{"compound": "Ba₃Ti₂O₇", "space_group": "#42", "method": "DFT (PBEsol)", "remark": "the same calculation in r2SCAN+rVV10 missed its lab check; functionals disagree over twofold along one direction; functionals disagree on how polar it is; the cell is polar, so this may be a frozen ferroelectric's response", "static relative permittivity (at 0 K)": 57}